DFT results

compound, space group, system, functional, remark, result
clean RuAl(110), -, "C atom (bonded to 3 H and C; one of 2 alike) of intact adsorbed HNEt2, θ = 1.00 nm⁻²", r²SCAN ΔSCF on r²SCAN+rVV10 geometries, "its lab check passed, but had no case like this", "C 1s binding energy (referenced to the Fermi level, calibrated to one measured line) 284.94 eV"
amorphous In-Ga-Zn oxide (In:Ga:Zn = 1:3:6), -, "Ga atom (bonded to 5 O; to 4 O without the defect; 2.67 Å from the defect) at interstitial H (charge -1; as a hydroxyl; nearest metals Zn at 2.4 Å, Zn at 2.4 Å, Zn at 2.6 Å, Ga at 2.7 Å and Ga at 2.8 Å)", LAK on r²SCAN geometries, "such values missed their lab check; a learned potential made the glass; metals trap two of the electrons, and in HSE06 such forms are almost never as stable as charge +1; includes a lasting rearrangement of the glass", ⁷¹Ga quadrupolar coupling constant C_Q -15.9 MHz
"(0001) facet of Ti₅Si₃, Si/Ti-terminated, with adsorbed Si atoms", -, slab area 1.44 × 10⁻¹⁴ cm² per cell, rev-vdW-DF2, lies above a mixture of thinner and denser layers in rev-vdW-DF2, "work function Φ at 14.6 nm⁻² 4.75 eV; adsorbate Bader charge, averaged over the adlayer, at 14.6 adsorbates/nm² -0.16 e"
"initially bare α-MoO3(010), after adsorbing 5.4 HF per nm²", -, "reaction HF(g) → HF(surface, split or whole), 1.29 nm² cell", RPA@PBEsol//r²SCAN+rVV10, "not checked against measurements; a rebuilt layer, which a real surface needn't reach; the slab may be too thin", mean reaction energy between zero coverage and this coverage -0.21 eV
clean TiN(100), -, "(cyclopentadienyl)trimethoxohafnium adsorbed, 1.16 nm² of surface per supercell", r²SCAN+rVV10, not checked against measurements; crowded by its periodic images, "adsorption energy of the intact molecule, negative when bound -3.41 eV"
gas-phase reaction AsMe2Et → AsMe2 + Et, -, -, r²SCAN-D4//PBE0-D3(BJ), -, bond-breaking enthalpy at 298 K 235.4 kJ mol⁻¹
gas-phase reaction [ZrEt4]2 → 2 ZrEt4, -, -, PBE0-D3(BJ), not checked against measurements, "dissociation enthalpy ΔH at 298 K 62.0 kJ mol⁻¹; reaction entropy change at 298 K, 1 bar 298 J/(mol K)"
β-Si3N4, P63/m, "Ta on Si's site, charge 0, spin 1/2, about Cs symmetry", DFT-HSE06, -, net spin magnetization summed over all N sites 0.24 electrons; net spin magnetization summed over all Si sites 0.14 electrons; net spin magnetization summed over all Ta sites 0.62 electrons
clean Ru(0001), -, "reaction AlMe2(OiPr) → AlMe(OiPr)* + Me* (AlMe2(OiPr) = isopropoxodimethylaluminium) at a full inhibitor layer of butanethiol (bound by BuSH → C4H9S* + ½ H2; 5.7 per nm²), 1.57 nm² of surface per supercell", rev-vdW-DF2//r²SCAN+rVV10, "not checked against measurements; an unconfirmed saddle; the inhibitors move aside, over an unknown barrier", TS energy relative to separated reactants 2.20 eV; surface reaction barrier starting from the adsorbed state 2.58 eV
MoOCl₄* dissociation to MoCl₄* + O* at the (321) surface of molybdenum, -, -, harmonic transition-state theory on r²SCAN+rVV10//rev-vdW-DF2, "the same calculation in rev-vdW-DF2 missed its lab check on barriers; it probably has a faster way to split; only an estimate, as no saddle converged; further bonds break past the saddle", "base-10 logarithm of the forward reaction rate constant in s⁻¹ at 200 °C 9.2; base-10 logarithm of the forward reaction rate constant in s⁻¹ at 300 °C 9.8; base-10 logarithm of the forward reaction rate constant in s⁻¹ at 400 °C 10.2; log10(k_rev/s⁻¹) at 300 °C, per site at unit coverages 3.0; log10 of the probability of reaction per surface impingement from the gas at 300 °C 0.0"
orthorhombic W₃CoB₃, No. 63, "r2SCAN-relaxed structure, a < b < c", PBEsol + Boltzmann transport with a constant relaxation time, the same calculation in r2SCAN missed its lab check on Hall coefficients for a constant mean free path; the mean Hall coefficient's sign depends on the scattering that is assumed, "ordinary RH at 295 K (H ∥ a, low-field limit, negative if electron-like) 5.01 ×10⁻¹⁰ m³/C; low-field Hall coefficient R0 for H ∥ b at T = 295 K 0.891 ×10⁻¹⁰ m³/C; normal Hall coefficient at 295 K in a weak magnetic field parallel to c (negative for n-type conduction) -7.26 ×10⁻¹⁰ m³/C; direction-averaged ordinary low-field Hall coefficient RH at 295 K (negative for electrons) -0.451 ×10⁻¹⁰ m³/C"
tetragonal molybdenum disilicide, No. 139, Ni at the Si position (NiSi), DFT-r2SCAN, not checked against measurements; may not be converged with the cell's size, "defect formation energy of dissolved Ni, chemical potentials fixed by bulk Ni and bulk Si 1.62 eV"